Nb6IrAu [Pm-3, #200] by r2SCAN -> states at the Fermi level 0.81 per eV per atom
TaNi4Al3 [R-3m, #166] by r2SCAN -> states at the Fermi level 0.51 per eV per atom
CaPd4ZnAl2 [R-3m, #166] by r2SCAN -> states at the Fermi level 0.36 per eV per atom
BaCaGa [P4/nmm, #129] by r2SCAN -> states at the Fermi level 1.05 per eV per atom
La6Ga2N [C2/m] by r2SCAN -> states at the Fermi level 0.59 per eV per atom
PdSe2S2 [P-1, #2] by r2SCAN -> states at the Fermi level 0.45 per eV per atom
Ni2Cu3 [R-3m, #166] by r2SCAN -> states at the Fermi level 0.53 per eV per atom
ordered Ta2.5Nb0.5Ru2 [C2/m, #12] by r2SCAN -> states at the Fermi level 0.70 per eV per atom
Rb2AgPbF6 [Fm-3m, #225] by r2SCAN -> states at the Fermi level 0.15 per eV per atom
RhPt2 [Immm, #71] by r2SCAN -> states at the Fermi level 1.10 per eV per atom
CoRuZnGe [F-43m, #216] by r2SCAN -> states at the Fermi level 0.27 per eV per atom
YGa2Al [Pnma, #62] by r2SCAN -> states at the Fermi level 0.18 per eV per atom
FeTaTe5 [Cmcm, #63] by r2SCAN+rVV10 -> states at the Fermi level 0.36 per eV per atom
CrMnRhSi [F-43m] by r2SCAN -> states at the Fermi level 0.38 per eV per atom
Zr2GaC [R-3m] by r2SCAN -> states at the Fermi level 0.31 per eV per atom
La5Sc4Ga4 [I4/m] by r2SCAN -> states at the Fermi level 0.80 per eV per atom
La2Al2Ge2C [C2/m, #12] by r2SCAN -> states at the Fermi level 0.10 per eV per atom
WMn2Pt9 [P4/mmm, #123] by r2SCAN -> states at the Fermi level 0.54 per eV per atom
YHfRu2 [P4/mmm, #123] by r2SCAN -> states at the Fermi level 0.38 per eV per atom
Ca8Rh2In [C2, #5] by r2SCAN -> states at the Fermi level 0.66 per eV per atom
Y6Co2Sn [Immm] by r2SCAN -> states at the Fermi level 0.54 per eV per atom
BaCu6As4 [I4/mmm] by r2SCAN -> states at the Fermi level 0.42 per eV per atom
AgMgIn2Te4 [Fmm2, #42] by r2SCAN+rVV10 -> states at the Fermi level 0.18 per eV per atom
WPt2Ag [P4/mmm] by r2SCAN -> states at the Fermi level 0.42 per eV per atom
Ti3Pd2Al2 [R-3m, #166] by r2SCAN -> states at the Fermi level 0.33 per eV per atom
Sr2Ag3Zn5 [Ibam, #72] by r2SCAN -> states at the Fermi level 0.43 per eV per atom
Sr2Pd [Pnma] by r2SCAN -> states at the Fermi level 0.38 per eV per atom
Zr4TiAl3 [Pmma, #51] by r2SCAN -> states at the Fermi level 0.55 per eV per atom
Ni3RuB2 [C2/m, #12] by r2SCAN -> states at the Fermi level 0.67 per eV per atom
Sc8CoSn2 [Immm, #71] by r2SCAN -> states at the Fermi level 0.89 per eV per atom
Mg2Ni2RhZn5 [P4/mbm, #127] by r2SCAN -> states at the Fermi level 0.35 per eV per atom
Ca2MgRh5B2 [P4/mbm, #127] by r2SCAN -> states at the Fermi level 0.33 per eV per atom